First-principles data

r²SCAN gives CaVO3F (space group P2_1/m, No. 11) a crystal density of 3.10 g cm⁻³, an energy above the lowest-energy combination of other phases of 42 meV/atom and a cohesive energy per atom of 5.82 eV atom⁻¹.
r²SCAN predicts that Bi2ScO6 (space group P-62m, No. 189) has a crystal density of 9.38 g cm⁻³, an energy above the lowest-energy combination of other phases of 278 meV/atom, a cohesive energy per atom of 4.35 eV atom⁻¹ and a density of states at the Fermi level of 0.22 per eV per atom.
r²SCAN gives pentatitanium trisilicide (space group I4/mcm, No. 140) a crystal density of 4.43 g cm⁻³, an energy above the lowest-energy combination of other phases of 27 meV/atom, a cohesive energy per atom of 5.45 eV atom⁻¹ and a density of states at the Fermi level of 0.58 per eV per atom. In experiments on Ti5Si3 (hexagonal, P63/mcm), the density is 4.31 g/cm³ (printed as specific gravity).
r²SCAN predicts that CaCoCrVSe6 (space group Cm, No. 8) has a crystal density of 4.92 g cm⁻³, an energy above the lowest-energy combination of other phases of 71 meV/atom, a cohesive energy per atom of 3.97 eV atom⁻¹ and a density of states at the Fermi level of 0.39 per eV per atom.
r2SCAN+rVV10 predicts that CdZnSnSb2Se (space group P3m1, No. 156) has a crystal density of 5.67 g cm⁻³, an energy above the lowest-energy combination of other phases of 57 meV/atom, a cohesive energy per atom of 2.72 eV atom⁻¹ and a density of states at the Fermi level of 0.09 per eV per atom.
r²SCAN gives L10 platinum manganese a crystal density of 14.13 g cm⁻³, an energy above the lowest-energy combination of other phases of -172 meV/atom, a cohesive energy per atom of 5.21 eV atom⁻¹ and a density of states at the Fermi level of 0.09 per eV per atom.
r2SCAN+rVV10 predicts that Ge3SiTe5 (space group P2_1/c, No. 14) has a crystal density of 5.34 g cm⁻³, an energy above the lowest-energy combination of other phases of 15 meV/atom and a cohesive energy per atom of 3.34 eV atom⁻¹.
r²SCAN predicts that Li4O (space group R-3m, No. 166) has a crystal density of 1.24 g cm⁻³, an energy above the lowest-energy combination of other phases of 156 meV/atom, a cohesive energy per atom of 2.86 eV atom⁻¹ and a density of states at the Fermi level of 0.10 per eV per atom.